DFT results

cubic SrF2 [Fm-3m] by r2SCAN => computed E_gap 7.56 eV
SrPdH6 [R-3m] by PBEsol => εs 14.0
Rb2TeCl4I2 [I4/mmm], at 4.5 gigapascals by r2SCAN+D3(BJ)-ATM => εs 9.0
Sc2YGaN4 [C2/m] by r2SCAN => ρ 5.350 g/cm^3, average nearest-neighbor distance ⟨dNN⟩ 2.219 Å, a 10.66 Å, length of lattice vector b 3.210 Å, c 5.590 Å, angle between the a and c axes of the conventional cell 98.76 degrees
Ag2MnInO4 [C2/m] by PBEsol => net magnetic moment μ 0.00 μB per atom
Zr3CuAl3Sn2 [P-62m] by PBEsol => Hill shear modulus 60.91 GPa, Young's modulus (Voigt–Reuss–Hill average) 154.9 GPa, C11 176.8 GPa, C12 87.33 GPa, C13 75.32 GPa, C33 188.9 GPa
ordered Hf0.75Zr0.25S2 [C2/m] by HSE06 => computed minimum direct band gap 1.305 eV
Li4OCl2 [I4/mmm] by HSE06 => computed E_gap 6.70 eV
cubic perovskite cesium metatantalate by r2SCAN50 => computed E_gap 6.05 eV
Ti4IrAg [P4/mmm] by PET-OMat-S (machine-learned potential) => Hill shear modulus 63.68 GPa, Young's modulus (Voigt–Reuss–Hill average) 164.8 GPa, C11 223.2 GPa, C12 73.51 GPa, C13 110.6 GPa, C33 165.8 GPa
SrCd3O4 [Pm-3m] by vdW-DF-C09 => DOS within ~0.2 eV of EF 0.172 states/eV per atom
ordered ZnHf0.5Ti0.5O3 [R3] by PBEsol (remark: without LO-TO splitting) => top zone-centre optical mode 751 cm⁻¹
wurtzite aluminium antimonide, biaxial ε∥ = -0.75%, (0001) plane by PBEsol+D3 => computed E_gap 1.02 eV [observed: unstrained AlSb (F-43m): band gap 1.63 eV (300 K, bulk)]
CaY2Au3 [P4/mmm] by HISS => DOS within ~0.2 eV of EF 0.507 states/eV per atom
ordered ZnTe0.5Se0.5 [Cm], (001)-plane biaxial strain: +2.4%, cell clamped out of plane by HSE06 => computed E_gap 1.98 eV [observed: unstrained ZnTe0.5Se0.5 (alloy, F-43m): band gap 2.12 eV]
VTa3 [P4/mmm] by WC => DOS within ~0.2 eV of EF 1.543 states/eV per atom, ⟨vF⟩ 4.366 10⁵ m/s